First-principles data

In-Ga-Zn oxide (amorphous, 10:1:1 metal atomic ratio), Ga atom (bonded to 4 O; 3.60 Å from the defect) at an O vacancy holding two H (charge 0; as two H on metals; the missing O was bonded to 2 In, 1 Ga and 1 Zn; nearest metals Ga at 2.2 Å, Zn at 2.2 Å, In at 2.2 Å, In at 2.3 Å and In at 3.6 Å)
functional: LAK on r²SCAN geometries
remark: such values missed their lab check; a learned potential made the glass
gallium-71 quadrupolar coupling C_Q: -15.1 MHz

amorphous In-Ga-Zn oxide (In:Ga:Zn = 4:2:3), Ga atom (with a share of the trapped electrons; neighbours O at 1.91, 1.95, 1.95 and 2.03 Å; nearest metal Ga at 2.77 Å; 1.9 Å from the defect) at an O vacancy (charge 0; the missing O was bonded to 2 In and 2 Ga; nearest metals Ga at 1.5 Å, Ga at 1.9 Å, In at 2.4 Å, In at 2.5 Å and Zn at 3.5 Å)
functional: HSE06 on r²SCAN geometries
remark: such values missed their lab check; a learned potential made the glass; it may ionize in a larger cell
gallium-71 quadrupolar coupling C_Q: -10.3 MHz
η$_{Q}$: 0.26

In-Ga-Zn oxide (amorphous, 2:2:1 metal atomic ratio), Ga atom (bonded to 5 O at 1.85 to 2.22 Å), sample 5, generated by quenching, no defect introduced
functional: r²SCAN with semicore states
remark: such values missed their lab check; a learned potential made the glass
gallium-71 quadrupolar coupling C_Q: -12.4 MHz

amorphous In-Ga-Zn oxide (In:Ga:Zn = 2:3:1), Ga atom (bonded to 4 O and 1 H; to 4 O without the defect; 1.83 Å from the defect) at interstitial H (charge -1; as H on metal; nearest metals In at 1.8 Å, Ga at 1.8 Å, Zn at 2.8 Å, Ga at 3.0 Å and In at 3.1 Å)
functional: r²SCAN
remark: such values missed their lab check; a learned potential made the glass; usually not the lowest form at this charge; the sign means little, as η is near 1
gallium-71 quadrupolar coupling C_Q: 19.3 MHz
η$_{Q}$: 0.96

low-density amorphous InGaZnO$_{4}$ (5.24 g/cm³), Ga atom (bonded to 4 O; 3.63 Å from the defect) at interstitial H (charge -1; as a hydroxyl; nearest metals In at 2.5 Å, In at 2.7 Å, Zn at 2.8 Å, In at 2.8 Å and In at 3.1 Å)
functional: r²SCAN
remark: such values missed their lab check; a learned potential made the glass; metals trap two of the electrons, and in HSE06 such forms are almost never as stable as charge +1; includes a lasting rearrangement of the glass
gallium-71 quadrupolar coupling C_Q: 17.5 MHz
η$_{Q}$: 0.43

amorphous indium gallium oxide with an atomic In:Ga ratio of 1:2, Ga atom (bonded to 5 O; 3.47 Å from the defect) at an O vacancy holding two H (charge 0; as two H on metals; the missing O was bonded to 1 In and 2 Ga; nearest metals Ga at 1.9 Å, In at 2.4 Å, In at 3.1 Å, Ga at 3.3 Å and Ga at 3.4 Å)
functional: LAK on r²SCAN geometries
remark: such values missed their lab check; a learned potential made the glass; includes a lasting rearrangement of the glass; the sign means little, as η is near 1
gallium-71 quadrupolar coupling C_Q: 10.9 MHz

In-Ga-Zn oxide (amorphous, 5:1:3 metal atomic ratio), Ga atom (bonded to 5 O; 3.75 Å from the defect) at interstitial H (charge -1; as a hydroxyl; nearest metals Zn at 2.4 Å, In at 2.6 Å, In at 2.7 Å, In at 2.7 Å and In at 2.8 Å)
functional: LAK on r²SCAN geometries
remark: such values missed their lab check; a learned potential made the glass; it may ionize in a larger cell; metals trap two of the electrons, and in HSE06 such forms are almost never as stable as charge +1
gallium-71 quadrupolar coupling C_Q: -25.7 MHz

amorphous gallium zinc oxide with an atomic Ga:Zn ratio of 1:1, Ga atom (bonded to 4 O; 3.38 Å from the defect) at interstitial H (charge -1; as H on metal; nearest metals Zn at 1.7 Å, Zn at 1.8 Å, Ga at 2.5 Å, Zn at 3.1 Å and Ga at 3.3 Å)
functional: HSE06 on r²SCAN geometries
remark: such values missed their lab check; a learned potential made the glass; usually not the lowest form at this charge
gallium-71 quadrupolar coupling C_Q: -17.6 MHz

amorphous Ga-Zn oxide (Ga:Zn = 2:1), Ga atom (bonded to 4 O; 4.00 Å from the defect) at an O vacancy holding two H (charge 0; as two H on metals; the missing O was bonded to 3 Ga; nearest metals Ga at 1.6 Å, Ga at 2.2 Å, Ga at 3.1 Å, Zn at 3.2 Å and Ga at 3.3 Å)
functional: LAK on r²SCAN geometries
remark: such values missed their lab check; a learned potential made the glass
gallium-71 quadrupolar coupling C_Q: -15.1 MHz

In-Ga-Zn oxide (amorphous, 1:3:2 metal atomic ratio), Ga atom (bonded to 4 O; 3.71 Å from the defect) at an O vacancy holding two H (charge +2; as one H on metal and a hydroxyl; the missing O was bonded to 1 Ga and 3 Zn; nearest metals Ga at 1.7 Å, Zn at 2.1 Å, Zn at 2.2 Å, Zn at 2.7 Å and Ga at 3.0 Å)
functional: LAK on r²SCAN geometries
remark: such values missed their lab check; a learned potential made the glass; includes a lasting rearrangement of the glass
gallium-71 quadrupolar coupling C_Q: 20.2 MHz

amorphous In-Ga-Zn oxide (In:Ga:Zn = 1:2:1), Ga atom (bonded to 4 O at 1.79 to 1.91 Å) (the lower in coupling of 2 such), defect-free, quenched sample 4
functional: LAK on r²SCAN geometries
remark: such values missed their lab check; a learned potential made the glass; the sign means little, as η is near 1
gallium-71 quadrupolar coupling C_Q: -27.9 MHz

In-Ga-Zn oxide (amorphous, 1:3:6 metal atomic ratio), Ga atom (bonded to 4 O; 2.34 Å from the defect) at interstitial H (charge -1; as H on metal; nearest metals Zn at 1.6 Å, Zn at 1.7 Å, Ga at 2.3 Å, Zn at 2.9 Å and Zn at 3.0 Å)
functional: r²SCAN
remark: such values missed their lab check; a learned potential made the glass; usually not the lowest form at this charge
gallium-71 quadrupolar coupling C_Q: -19.3 MHz
η$_{Q}$: 0.35

amorphous indium gallium oxide with an atomic In:Ga ratio of 1:1, Ga atom (bonded to 4 O; 3.57 Å from the defect) at an O vacancy (charge 0; the missing O was bonded to 2 In and 1 Ga; nearest metals In at 1.6 Å, In at 1.8 Å, Ga at 2.2 Å, Ga at 3.6 Å and Ga at 3.7 Å)
functional: LAK on r²SCAN geometries
remark: such values missed their lab check; a learned potential made the glass
gallium-71 quadrupolar coupling C_Q: 8.0 MHz

In-Ga-Zn oxide (amorphous, 2:1:1 metal atomic ratio), Ga atom (neighbours O at 1.82, 1.83, 1.85 and 1.98 Å; nearest metal In at 3.09 Å; 2.33 Å from the defect) at interstitial H (charge +1; as a hydroxyl; nearest metals Ga at 2.3 Å, Zn at 2.5 Å, In at 2.7 Å, Ga at 2.7 Å and Zn at 2.8 Å)
functional: LAK on r²SCAN geometries
remark: such values missed their lab check; a learned potential made the glass
gallium-71 quadrupolar coupling C_Q: 25.6 MHz
η$_{Q}$: 0.23

Ga$_{2}$O$_{3}$ with an amorphous structure, Ga atom (bonded to 5 O; 3.98 Å from the defect) at interstitial H (charge -1; as a hydroxyl; nearest metals Ga at 2.4 Å, Ga at 2.7 Å, Ga at 3.6 Å, Ga at 3.7 Å and Ga at 3.7 Å)
functional: LAK on r²SCAN geometries
remark: such values missed their lab check; a learned potential made the glass; metals trap two of the electrons, and in HSE06 such forms are almost never as stable as charge +1
gallium-71 quadrupolar coupling C_Q: 16.6 MHz

In-Ga-Zn oxide (amorphous, 2:1:2 metal atomic ratio), Ga atom (bonded to 5 O; to 4 O without the defect; 2.40 Å from the defect) at interstitial H (charge -1; as a hydroxyl; nearest metals Ga at 2.4 Å, Zn at 2.4 Å, Zn at 2.6 Å, Zn at 2.7 Å and Zn at 2.9 Å)
functional: LAK on r²SCAN geometries
remark: such values missed their lab check; a learned potential made the glass; metals trap two of the electrons, and in HSE06 such forms are almost never as stable as charge +1; includes a lasting rearrangement of the glass
gallium-71 quadrupolar coupling C_Q: 10.6 MHz